First-principles data

When cubic CuAu3 (Pm-3m) is calculated with r²SCAN, the rms vibrational amplitude of copper along a single axis at T = 298 K is 0.118 Å and the rms vibrational amplitude of gold along a single axis at T = 298 K is 0.098 Å.